Within harmonic transition-state theory on rev-vdW-DF2, the elementary step CH₃N(CH₃)CH₂CHN(C)CH₃* → CH₃N(CH₂)CH₂CHN(C)CH₃* + H* at the Al/Co-terminated (110) surface of CoAl (remark: this method missed its lab check on barriers) is found to have a base-10 logarithm of the forward reaction rate constant in s⁻¹ at 200 °C of 7.1, a base-10 logarithm of the forward reaction rate constant in s⁻¹ at 300 °C of 8.1, a base-10 logarithm of the forward reaction rate constant in s⁻¹ at 400 °C of 8.8 and a log10 of the reverse rate constant in s⁻¹ at 300 °C, per site at unit coverages of 3.7.
the Al(CH₃)₃I* + TiI₃* → Al(CH₃)₂I* + Ti(CH₃)I₃* step on the (110) surface of Al₃Ti with Al termination was studied in harmonic transition-state theory on r²SCAN+rVV10//rev-vdW-DF2 (remark: the same calculation in rev-vdW-DF2 missed its lab check on barriers; may include the slab's own magnetism; only an estimate, as no saddle converged), where its base-10 logarithm of the per-site forward rate constant in s⁻¹ at 200 °C and unit coverages equals 7.7, its base-10 logarithm of the per-site forward rate constant in s⁻¹ at 300 °C and unit coverages equals 8.6 and its base-10 logarithm of the per-site forward rate constant in s⁻¹ at 400 °C and unit coverages equals 9.1.
Within harmonic transition-state theory on rev-vdW-DF2, cyclo[CH(O)CH₂CH₂CHCHCH₂CH₂CH]* → cod* + O* on Rh(111) (cod: 1,5-cyclooctadiene) (remark: this method missed its lab check on barriers) is found to have a base-10 logarithm of the forward reaction rate constant in s⁻¹ at 200 °C of 5.5, a base-10 logarithm of the forward reaction rate constant in s⁻¹ at 300 °C of 6.8, a base-10 logarithm of the forward reaction rate constant in s⁻¹ at 400 °C of 7.8 and a log10 of the reverse rate constant in s⁻¹ at 300 °C, per site at unit coverages of 0.7.
the step in which adsorbed CCH₂CH₂CCCH₂CHC and adsorbed O react to give adsorbed CCH₂CH₂CCCHCHC and adsorbed OH on Ru(0001) was studied in harmonic transition-state theory on r²SCAN+rVV10//rev-vdW-DF2 (remark: the same calculation in rev-vdW-DF2 missed its lab check on barriers), where its base-10 logarithm of the per-site forward rate constant in s⁻¹ at 200 °C and unit coverages equals -4.1, its base-10 logarithm of the per-site forward rate constant in s⁻¹ at 300 °C and unit coverages equals -1.1, its base-10 logarithm of the per-site forward rate constant in s⁻¹ at 400 °C and unit coverages equals 1.0 and its log10 of the reverse rate constant in s⁻¹ at 300 °C, per site at unit coverages equals 3.0.